We ran r2SCAN with spin–orbit coupling on positive charge carriers (holes) in HgMg2Te3 (Cc) and found that its Seebeck coefficient at 300 K and a carrier concentration of 1e+18 cm⁻³ is 514 μV K⁻¹, its Seebeck coefficient at 300 K and a carrier concentration of 1e+19 cm⁻³ is 319 μV K⁻¹, its Seebeck coefficient at 300 K and a carrier concentration of 1e+20 cm⁻³ is 143 μV K⁻¹ and its Seebeck coefficient at 300 K and a carrier concentration of 1e+21 cm⁻³ is 42 μV K⁻¹.
We ran HSE06 with spin–orbit coupling on electrons in KPd2O3 (R-3m) and found that its Seebeck coefficient at 300 K and a carrier concentration of 1e+18 cm⁻³ is -741 μV K⁻¹, its Seebeck coefficient at 300 K and a carrier concentration of 1e+19 cm⁻³ is -542 μV K⁻¹, its Seebeck coefficient at 300 K and a carrier concentration of 1e+20 cm⁻³ is -344 μV K⁻¹ and its Seebeck coefficient at 300 K and a carrier concentration of 1e+21 cm⁻³ is -148 μV K⁻¹.